| compound | case | functional | r(C···O) of the scissile bond in the transition structure [Å] | ν_imag of the transition state (magnitude, slab frozen) [cm^-1] | net atomic Bader charges summed over the adsorbate in the transition state [e] | zero-point energy correction to the forward activation energy [eV] |
|---|---|---|---|---|---|---|
| dissociation of adsorbed HCHO into adsorbed CH₂ and O on PF₃-precovered Ru(0001) (2.9 PF₃ per nm²) | 1.02 nm² cell | rev-vdW-DF2 | 1.96 | 481 | -0.79 | -0.08 |